First-principles data

With PBEsol, we obtain for HgGaAlSe4 (space group I-4) an electron effective mass of 0.14 mₑ.
With r²SCAN, we obtain for CsKNb2O6 (space group R3m) a static dielectric constant κ of 16.
Calculations on monoclinic GaCl₂Br (space group #12) (at 4.5 GPa) with HSE06+D3 yield a V/N of 25 Å^3/atom.
Calculations on Si5C2Ge3 (space group R3m) (at 2 GPa) with LDA yield a V/N of 16 Å^3/atom.
With HISS, we obtain for orthorhombic Ag₂CdHfS₂Te₂ (space group #42) a V/N of 29 Å^3/atom.
Calculations on tetragonal Li₂NaAuO (space group #123) with r²SCAN yield a ΔEf of -1.2 eV/atom.
Calculations on hexagonal MnSi₂ (space group #181) with PBEsol+SOC yield a magnetization M of 0.3 μ_B/atom.
With r2SCAN+D3(BJ), we obtain for monoclinic CaClI (space group #12) (+3% uniaxial strain along [001]) (remark: without LO-TO splitting) a maximum zone-center phonon frequency (no LO-TO splitting) of 238 cm-1.